Computed values

At the r2SCAN level, substitutional N on the C site at the Lomer dislocation core in C (Fd-3m, No. 227) (Burgers vector 1/2⟨110⟩, line along ⟨110⟩, glide plane (001), core structure: 5/7 ring, one defect per 10.1 Å of line) (remark: the crystal between the cell's cores is strongly sheared) shows a nearest-neighbor distance of N at the dislocation core, charge state 0 of 1.47 Å, a Löwdin Q(N), core site, charge state 0 of -0.19 e, a Hirshfeld magnetic moment of N at the dislocation core in charge state 0 of 0.11 Bohr magnetons, a distance of the lowest-energy site from the dislocation core centre, charge state 0 of 1.9 Å and a Voronoi excess volume, before segregation, of its most favourable core site at charge 0 of 14.4 %.